{"formula": "Y2C3N6", "sg": "P-1", "case": "yttrium-site iridium (Ir_Y), 1-in-6 replacement", "xc": "HSE06", "remark": "doubtful: it includes the strain energy of another functional's geometry", "energy of substitution [eV]": 8.48}
{"formula": "Cu2MoBr6", "sg": "R-3", "case": "sheet, 2 layers", "xc": "r2SCAN+rVV10", "N(E) within ~0.2 eV of EF [states/eV per atom]": 0.623, "electron spin polarization in an energy window around EF [%]": 98.50, "max. atomic spin moment ms [μB]": 2.010}